First-principles data

[r2SCAN+rVV10] wurtzite Al0.67Sc0.33N(0001) thin-film capacitor with its top and bottom Pt(111) electrodes shorted together, 8 cation planes thick, ordered alloy with zigzag chains of the rarer cation, fcc Pt strained to fit the film, abrupt single-domain model, with Sc in place of all the outermost cations at its top interface, polarized toward the top interface, at the interface that the polarization points toward (remark: not checked against measurements): number of contacts per unit area between film Sc and electrode Pt atoms = 28.9 per nm², minimum Sc(film)–Pt(electrode) interatomic distance d_min = 2.70 Å, average length of interfacial contacts between Sc atoms of the film and Pt atoms of the electrode = 3.04 Å